Computed values

Rh₂CuAl₄ [R3̄m, No. 166] by HLE17 => D(E) averaged from about 0.2 eV below to about 0.2 eV above EF 0.296 states/eV per atom
CoPdFe [Imm2, No. 44] by GGA-PBEsol => D(E) averaged from about 0.2 eV below to about 0.2 eV above EF 1.096 states/eV per atom, mean Fermi speed 2.568 10⁵ m/s, spin polarization ratio near the Fermi energy -73.35 %, maximum local spin moment 2.743 μ_B
PtAg [R3̄m, No. 166] by vdW-DF-cx => D(E) averaged from about 0.2 eV below to about 0.2 eV above EF 0.722 states/eV per atom, mean Fermi speed 5.056 10⁵ m/s
RuCoPbO₆ [P312, No. 149], -2.25% [0001] uniaxial strain, lateral dimensions fixed by r²SCAN => D(E) averaged from about 0.2 eV below to about 0.2 eV above EF 0.331 states/eV per atom, spin polarization ratio near the Fermi energy 69.46 %, maximum local spin moment 1.172 μ_B
InGa₂P₂Sb [Imm2, No. 44], biaxially strained by +1.5% in the (010) plane, cell otherwise fixed by GGA-PBEsol => D(E) averaged from about 0.2 eV below to about 0.2 eV above EF 0.021 states/eV per atom, E(ε) − E(0) 4.850 meV/atom, mean in-plane normal stress in the tension-positive convention 2.179 GPa
V₂CO [P6₃/mmc, No. 194] by DFT-LDA => D(E) averaged from about 0.2 eV below to about 0.2 eV above EF 0.647 states/eV per atom
Zr2IrNi3Si4 [P-4m2], -0.5% biaxial strain in the (001) plane by GGA-PBEsol => D(E) averaged from about 0.2 eV below to about 0.2 eV above EF 0.406 states/eV per atom
FePd₆Ni₂ [Fmmm, No. 69], +2.4% biaxial strain parallel to (001) by r²SCAN => D(E) averaged from about 0.2 eV below to about 0.2 eV above EF 0.679 states/eV per atom, spin polarization ratio near the Fermi energy -57.85 %, maximum local spin moment 3.437 μ_B